At the DFT-LDA level, In₄Ga₄As₇P in Pm, no. 6 (remark: doubtful: it includes the strain energy of another functional's geometry) shows a ΔE_mix vs. Amm2 InGaAs₂ and Amm2 InGaP₂ of 3.668 meV/atom. At the DFT (PBEsol) level, a substitutional indium impurity at the gold site in B20 AuBe (25% In doping) (remark: doubtful) shows a change in cell volume per atom of 5.306 %.